DFT results

| formula | symmetry | functional | result |
|---|---|---|---|
| ordered Ta1.5Nb0.5VN3 | P3, no. 143 | PET-OMAD-S (machine-learned potential) | shear modulus (Hill average) 167.8 GPa; Young's modulus (Hill average) 423.3 GPa; highest zone-centre vibration of the computed cell 724.0 cm⁻¹; energy of mixing from TaNbN2 and TaVN2 in the P31m structure 4.309 meV/atom |
| AlGaP2 | P-4m2 | PBE | shear modulus (Hill average) 47.85 GPa; Young's modulus (Hill average) 119.9 GPa; highest zone-centre vibration of the computed cell 423.8 cm⁻¹; energy of mixing from GaP and AlP in the F-43m structure 2.082 meV/atom; Poisson's ratio (Hill average) 0.253; longitudinal speed of sound in a polycrystal 6.814 km/s |